Compound, Symmetry, System, Theory, Result
HfSiZr₂, P4₂/n, -, DFT (r2SCAN), net spin moment 0.0 μ_B/atom
lanthanum orthoarsenate, I4₁/amd, "ion: H, by: interstitial, directions: 1", "r2SCAN (on a learned potential's structures, which DFT didn't relax again where its forces were small, with any size correction from that potential's own relaxations)", migration energy Em of H_i along the easiest route 0.28 eV